crystal	theory	maximum thickness-shear electromechanical coupling coefficient k² [%]	maximum e31,f [C/m2]	highest figure of merit for piezoelectric energy harvesting [GPa]
Fe2P-type barium iodide	r2SCAN+rVV10 and r2SCAN	17.3	0.66	4.6